Calculated properties

When Na solute in tantalum heminitride (Ta$_{2}$N) in P-31m (chemical-potential range limited by precipitation of the pure elements or by vacancies forming spontaneously, without other compounds as competing phases) is calculated with RPBE on r2SCAN geometries (remark: the same calculation in r2SCAN missed its lab check), the activation energy for Ta-vacancy-mediated diffusion at equilibrium under Ta-rich conditions, referenced to the most stable site is 5.82 eV and the activation energy for Ta-vacancy-mediated diffusion at equilibrium under N-rich conditions, referenced to the most stable site is 4.64 eV.